## amorphous Al2O3 with 7.2 OH per nm², reaction O-H* + MoOCl4 → O-MoOCl3* + HCl at a full inhibitor layer of (dimethylamino)trimethylsilane (bound by SiMe3(NMe2) + H* → SiC3H9* + C2H7N; 2.7 per nm²), 1.11 nm² cell, gas at 10 Pa
transition-state theory on r2SCAN+rVV10 results
remark: not checked against measurements; one patch of a glass that a learned potential made; the slab has a lower form; with estimated vibrations
log10 of the net rate per site in s⁻¹, ignoring competing reactions (250 °C): -7.1
log10 of the net rate per site in s⁻¹, ignoring competing reactions (400 °C): -5.6
log10 of the net rate per site in s⁻¹, ignoring competing reactions (550 °C): -4.6

## amorphous SiO2 surface with an OH density of 4.1 nm⁻², reaction O-H* + Hf(NEtMe)4 → O-Hf(NEtMe)3* + HNEtMe (Hf(NEtMe)4 = tetrakis(ethylmethylamido)hafnium) at a full inhibitor layer of butylphosphonic acid (bound by BuPO3H2 + OH* → PC4H10O3* + H2O; 3.4 per nm²), less one molecule per cell,, 1.45 nm² periodic slab, gas held at 10 Pa
transition-state theory on optB88-vdW//r2SCAN+rVV10 results
remark: not checked against measurements; an unconfirmed saddle; one patch of a glass that a learned potential made; the separated products may be too high; the slab has a lower form; with estimated vibrations
log10 of the net rate per site in s⁻¹, ignoring competing reactions (150 °C): 2.7
log10 of the net rate per site in s⁻¹, ignoring competing reactions (250 °C): 3.2
log10 of the net rate per site in s⁻¹, ignoring competing reactions (350 °C): 1.5

## Ru (0001), bare, reaction HfCp(NMe2)3 → C11H22HfN3* + H* (by C-H scission; HfCp(NMe2)3 = (cyclopentadienyl)tris(dimethylamido)hafnium) at a full inhibitor layer of benzaldehyde (bound by benzaldehyde → C7H5O* + ½ H2; 2.5 per nm²), 1.57 nm² periodic slab, gas held at 10 Pa
transition-state theory on optB88-vdW//r2SCAN+rVV10 results
remark: not checked against measurements; a product has no bond to the surface, and might desorb; assumes that the H is carried off; with estimated vibrations
log10 of the net rate per site in s⁻¹, ignoring competing reactions (150 °C): -7.3
log10 of the net rate per site in s⁻¹, ignoring competing reactions (250 °C): -7.2
log10 of the net rate per site in s⁻¹, ignoring competing reactions (350 °C): -7.2

## amorphous Si3N4 with surface densities of 4.3 NH2 and 4.3 NH per nm², reaction [C2H3O2]* + Hf(NMe2)4 → NMe2* + [C2H3O2]Hf(NMe2)3 (Hf(NMe2)4 = tetrakis(dimethylamido)hafnium) at a full inhibitor layer of acetic acid (bound by AcOH + NH2* → C2H3O2* + NH3; 4.3 per nm²), less one molecule per cell,, 1.16 nm² periodic slab, gas held at 10 Pa
transition-state theory on rev-vdW-DF2//r2SCAN+rVV10 results
remark: not checked against measurements; from a constrained structure, not a true saddle; its edge-sharing tetrahedra may be unusually reactive; one patch of a glass that a learned potential made; the separated products may be too high; the slab has a lower form; with estimated vibrations
log10 of the net rate per site in s⁻¹, ignoring competing reactions (150 °C): -11.7
log10 of the net rate per site in s⁻¹, ignoring competing reactions (250 °C): -10.4
log10 of the net rate per site in s⁻¹, ignoring competing reactions (350 °C): -9.5

## clean TiN(100) surface, reaction [C2F3O2]* + Ru(EtCp)2 → EtCp* + [C2F3O2]Ru(EtCp)* (Ru(EtCp)2 = bis(ethylcyclopentadienyl)ruthenium) at a full inhibitor layer of CF3COOH (bound by CF3COOH → C2O2F3* + ½ H2; 5.6 per nm²), less one molecule per cell,, 1.78 nm² periodic slab, gas held at 10 Pa
transition-state theory on r2SCAN+rVV10 results
remark: not checked against measurements; a lower path may exist; from a constrained structure, not a true saddle; the final products' energy is unknown; with estimated vibrations
log10 of the net rate per site in s⁻¹, ignoring competing reactions (150 °C): -52.0
log10 of the net rate per site in s⁻¹, ignoring competing reactions (250 °C): -42.2
log10 of the net rate per site in s⁻¹, ignoring competing reactions (350 °C): -35.6

## amorphous HfO2 surface with an OH density of 6.7 nm⁻², reaction O-[C4H12NSi]* + HfCp2Me2 → O-Hf(C5H5)2Me* + [C4H12NSi]Me (HfCp2Me2 = bis(cyclopentadienyl)dimethylhafnium) at a full inhibitor layer of bis(dimethylamino)dimethylsilane (bound by SiMe2(NMe2)2 + H* → SiC4H12N* + C2H7N; 1.7 per nm²), 1.19 nm² periodic slab, gas held at 10 Pa
transition-state theory on r2SCAN+rVV10 results
remark: not checked against measurements; a higher saddle may lie on the way; from a constrained structure, not a true saddle; one patch of a glass that a learned potential made; with estimated vibrations
log10 of the net rate per site in s⁻¹, ignoring competing reactions (150 °C): -36.3
log10 of the net rate per site in s⁻¹, ignoring competing reactions (250 °C): -29.9
log10 of the net rate per site in s⁻¹, ignoring competing reactions (350 °C): -25.5

## W (110), bare, reaction Hacac → acac* + H* (by O-H scission; Hacac = acetylacetone (enol)), 1.13 nm² periodic slab, gas held at 10 Pa
transition-state theory on r2SCAN+rVV10 results
remark: this method missed its lab check on sticking probabilities; with estimated vibrations
log10 of the net rate per site in s⁻¹, ignoring competing reactions (150 °C): 2.4
log10 of the net rate per site in s⁻¹, ignoring competing reactions (250 °C): 4.1
log10 of the net rate per site in s⁻¹, ignoring competing reactions (350 °C): 4.3
log10 of the net rate per site in s⁻¹, ignoring competing reactions (450 °C): 4.3